A surface Al atom (bonded to 6 Ni and 4 Al, and to Cl of the adsorbate; 0.1 Å above the adsorbate-free surface's top heavy atom; one of 3 alike) beside reacted GeCl4 (split into Cl3Ge (on Al and Ni) and Cl (on Al and Ni)) on clean NiAl(110) surface (adsorbate coverage of 1.08 per nm²) was studied in PBEsol ΔSCF on r²SCAN+rVV10 geometries (remark: its lab check passed, but had no case like this; other products may be lower), where its Al 2p3/2 CLS relative to the substrate component equals 0.40 eV.
Within HSE06 ΔSCF on r²SCAN+rVV10 geometries, a surface Al atom (bonded to 3 O, and to O of the adsorbate; 0.2 Å above the adsorbate-free surface's top heavy atom) beside intact adsorbed acetylacetone (enol) on bare α-Al2O3(0001) (coverage 0.73 per nm²) (remark: at best metastable, as a reacted form is lower) is found to have an Al 2p3/2 CLS relative to the substrate component of 0.50 eV.
A surface Al atom (bonded to 6 Ru and 3 Al, and to F of the adsorbate; 0.1 Å above the adsorbate-free surface's top heavy atom) beside adsorbed atomic F on clean RuAl(110) surface (adsorbate coverage of 1.00 per nm²) was studied in PBEsol ΔSCF on r²SCAN+rVV10 geometries (remark: its lab check passed, but had no case like this), where its Al 2p3/2 CLS relative to the substrate component equals 0.67 eV.
An Al atom (in AlCl2; bonded to 2 Cl, and to 2 F of the surface) of reacted AlCl3 (split into AlCl2 (on Al and F) and Cl (on Al)) on AlN(0001) with 0.75 F per top-layer Al atom (adsorbate coverage of 1.00 per nm²) was studied in r²SCAN ΔSCF on r²SCAN+rVV10 geometries (remark: its lab check passed, but had no case like this; the slab has an unscreened polarization field; the slab's own field lowers the top's lines by roughly 0.55 eV against the substrate's; other products may be lower), where its Al 2p3/2 CLS relative to the substrate component equals 2.53 eV and its ΔBE_initial(Al 2p3/2) vs. substrate peak equals 1.70 eV.
An Al atom (bonded to 3 Cl, and to O of the surface) of intact adsorbed AlCl3 on CH3-capped (101) facet of SiO2 in the α-cristobalite phase with 4.9 Si–CH3 bonds per nm² (adsorbate coverage of 0.61 per nm²) was studied in PBEsol ΔSCF on r²SCAN+rVV10 geometries (remark: not checked against measurements), where its Al 2p3/2 BE shift from Al with 3 bonded Cl neighbors in AlCl3 vapor equals -2.46 eV.